Calculated properties

1. N<sub>2</sub>O(ads) → NO(ads) + N(ads) on Ru(0001) at a Cl precoverage of 5.9 nm⁻², 1.02 nm² cell: r²SCAN+rVV10//rev-vdW-DF2 (remark: not checked against measurements) energy change of the surface reaction, each species adsorbed on its own -2.01 eV
2. TS of the protolysis SiH(CH<sub>3</sub>)<sub>3</sub>(g) + CH<sub>3</sub>SH(g) → SiH(CH<sub>3</sub>)<sub>2</sub>(SCH<sub>3</sub>)(g) + CH<sub>4</sub>(g), singlet path: ωB97X-D3(BJ) magnitude of the imaginary wavenumber 1074 cm^-1, internuclear distance R(Si–H) of the additional bond between the two reactant fragments 1.80 Å, MBO(Si–H) for the additional bond between reactants 1 and 2 0.18, q<sub>Hirshfeld</sub> (first reactant fragment) 0.15 e
3. HfSiO<sub>4</sub> (I4<sub>1</sub>/amd), pair made of B replacing Si and a Si-on-Hf antisite defect, charge 0, spin 1/2, about C1 symmetry: DFT-HSE06 (remark: a lower, rearranged state exists) total spin population on the B atoms 0.00 electrons, total spin population on the Hf atoms -0.01 electrons, total spin population on the O atoms 1.01 electrons, total spin population on the Si atoms 0.00 electrons
4. gaseous CH2F2, name: difluoromethane: G0W0@ωB97X-D3(BJ)//ωB97X-D3(BJ) (remark: not checked against measurements) E<sub>B</sub> of occupied level 8 (numbered from the HOMO, degenerate levels grouped) 24.0 eV, E<sub>B</sub> of occupied level 9 (numbered from the HOMO, degenerate levels grouped) 37.7 eV, E<sub>B</sub> of occupied level 10 (numbered from the HOMO, degenerate levels grouped) 39.4 eV
5. HfZrO<sub>4</sub> (Pc), Rh replacing Hf, polar orthorhombic phase, Hf and Zr in alternate (001) planes, charge -2, spin 1/2, about C1 symmetry, nucleus: O with 2 Zr at 2.05 to 2.17 Å and 1 Hf at 2.09 Å, 2.64 Å from the atom with the most spin: DD-PBE0 on HSE06 geometries ¹⁷O isotropic hyperfine coupling constant -21.5 MHz, anisotropic part b of the ¹⁷O hyperfine interaction (A∥ = a<sub>iso</sub> + 2b) -4.39 MHz, spin-up minus spin-down electron count in the atom's Voronoi cell 0.032 electrons
6. Pd(111) clean surface, reaction N2H4 → NH2* + NH2* (dissociative adsorption), 1.05 nm² cell: transition-state theory on rev-vdW-DF2//r²SCAN+rVV10 (remark: r2SCAN+rVV10 missed its lab check on barriers; its electronic state is in doubt) log₁₀ of the first-order rate constant for reaction from the adsorbed state, in s⁻¹, at 100 °C 2.9, log₁₀ of the first-order rate constant for reaction from the adsorbed state, in s⁻¹, at 200 °C 5.0, log₁₀ of the first-order rate constant for reaction from the adsorbed state, in s⁻¹, at 300 °C 6.4, log₁₀ of the first-order rate constant for reaction from the adsorbed state, in s⁻¹, at 400 °C 7.4
7. amorphous In-Zn oxide (In:Zn = 1:1), O atom (bonded to 2 In and 2 Zn; 3.72 Å from the defect) at an O vacancy with one H 4.1 Å away (charge -1; as H on metal; the missing O was bonded to 2 In and 2 Zn; the metals nearest to the vacant site are Zn at 1.6 Å, In at 1.8 Å, In at 2.5 Å, In at 3.1 Å and Zn at 3.3 Å): DFT-r2SCAN (remark: such values missed their lab check; a learned potential made the glass; metals trap two of the electrons, and in HSE06 such forms are almost never as stable as charge +1) electric quadrupole coupling constant C_Q of the O-17 nucleus 2.86 MHz, electric field gradient asymmetry parameter 0.20
8. isolated Ag adatom at the B-type step (triangular microfacet) on Al(111): DFT-PBEsol E<sub>step</sub> − E<sub>terrace</sub> (adatom at the lower step edge) -0.767 eV
9. Ta<sub>2</sub>N (P-31m), Ge impurity, rich limits set by the pure elements or spontaneous vacancies, ignoring other compounds: optB86b-vdW on r²SCAN geometries (remark: the same calculation in r2SCAN missed its lab check) equilibrium activation energy for diffusion by the Ta vacancy mechanism, relative to its most stable site (Ta-rich limit) 5.48 eV, activation energy for Ta-vacancy-mediated diffusion at equilibrium under N-rich conditions, referenced to the most stable site 3.83 eV
10. the reactant complex of the gas-phase protolysis HfCl4 + HN(CH3)2 → Hf(N(CH3)2)Cl3 + HCl, singlet: ωB97X-D3(BJ) ΔS with respect to the free reactants at 298 K and 1 bar -161.9 J/(mol K), q<sub>Hirshfeld</sub> (first reactant fragment) -0.23 e
11. Al(CH3CH(CH2)CH3)2(iPr-amd) adsorbed on Al-terminated Ni2Al3(10-11), iPr-amd: N,N'-diisopropylacetamidinate: detailed balance with unit sticking on r²SCAN+rVV10//rev-vdW-DF2 (remark: the same calculation in rev-vdW-DF2 missed its lab check on binding energies; some starts fell apart, so it may be short-lived) desorption rate constant at 200 °C, log10(k/s⁻¹) 3.6, desorption rate constant at 300 °C, log10(k/s⁻¹) 6.8, desorption rate constant at 400 °C, log10(k/s⁻¹) 9.0
12. CdTe (F-43m), In on Cd's site at the Te core of the 30° Shockley partial, Burgers vector 1/6⟨112⟩, line along ⟨110⟩, glide plane (111), lowest core structure found, one defect per 18.5 Å of line: HSE06 on r²SCAN geometries (remark: the same calculation in r2SCAN missed its lab check in Si; includes the potential of a charged line, which depends on the cell) binding energy to the dislocation in charge state +1 (positive = attractive) 0.52 eV
13. the reaction CH3OH* → CH3O* + H* on Ir(111) precovered with 2.5 Me-amd per nm², 1.61 nm² cell, Me-amd: N,N'-dimethylacetamidinate: RPBE//rev-vdW-DF2 (remark: any barrier to entering the layer is left out) E<sub>TS</sub> relative to the gas-phase reactant 0.87 eV
14. hydroxylated (001) face of anatase-phase TiO<sub>2</sub> bearing 4.7 terminal OH groups per square nanometer, surface Ti atom (bonded to 6 O; 1.5 Å below the adsorbate-free surface's top heavy atom) beside intact adsorbed HfI4, coverage 0.78 per nm²: HSE06 ΔSCF on r²SCAN+rVV10 geometries (remark: its lab check passed, but had no case like this; the real surface's full reconstruction is left out; less sure, as electrons probably drifted into a level that the hole pulls down; less sure for a transition metal in a compound) Ti 2p3/2 binding energy shift relative to the substrate peak 0.22 eV
15. sublimation 1/2 V2(OiPr)8(s) → VC12H28O4(g), molecular crystal, space group P-1, 1 formula unit per primitive cell: rev-vdW-DF2 (remark: this method missed its lab check on differences between like compounds; probably too high, as the crystal has no thermal expansion or disorder) entropy of sublimation at 298 K and 1 bar 307 J/(mol K)
16. β-Ga2O3 (C2/m), Rh on Ga's site, charge +1, spin 1/2, on the Ga site with 6 O at a mean 2.00 Å, about Cs symmetry, nucleus: Ga with 4 O at 1.82 to 1.88 Å, 3.36 Å from the atom with the most spin, mean of 2 alike: r²SCAN on HSE06 geometries (remark: the sign means little, as η is near 1) ⁶⁹Ga nuclear quadrupole coupling eQV_zz/h 21.4 MHz